Calculated properties

C on O's site with added H near the interface of amorphous HfO2 on amorphous InGa3Zn2O8, 6.8 Å into the amorphous InGa3Zn2O8 from interface 2 / r2SCAN (remark: one site in one model; one charge is only metastable; the glass itself may hold the carrier; the passivant doesn't stay bonded at the defect; includes a wider rearrangement of the stack; an unsure charge correction; the same calculation in HSE06 missed its lab check) / +7/-1 CTL referenced to the VBM of amorphous InGa3Zn2O8 1.83 eV
Zn-on-Al substitutional defect near the amorphous Al2O3/amorphous InGa3Zn2O8 heterointerface, site in the amorphous Al2O3 film, 0.7 Å off interface 1, CN = 6 (O) / HISS (remark: one site in one model; the glass itself may hold the carrier; the same calculation in HSE06 missed its lab check) / 0/-1 CTL referenced to the VBM of amorphous InGa3Zn2O8 0.92 eV